Simulation summary

Crystal, Case, Method, Result
gaseous SnI4, name: tin tetraiodide, ωB97X-D3(BJ), stockholder (Hirshfeld) charge on Sn 0.29 e; charge on each iodine atom by Hirshfeld partitioning -0.07 e
gaseous Sn(NMe2)3⁻, "singlet, anion of: tris(dimethylamido)tin", ωB97X-D3(BJ), stockholder (Hirshfeld) charge on Sn 0.20 e; net charge on each dimethylamido ligand from Hirshfeld population analysis -0.41 e